First-principles data

According to scalar-relativistic LDA, an isolated C⁰–Zn⁰ atom pair (lowest electronic state found, relative to the separate atoms) (remark: not checked against measurements) has a potential energy of interaction with the atoms 1.5 Å apart of -0.176 eV, a potential energy of interaction with the atoms 1.6 Å apart of -1.158 eV and a potential energy of interaction with the atoms 1.8 Å apart of -1.918 eV.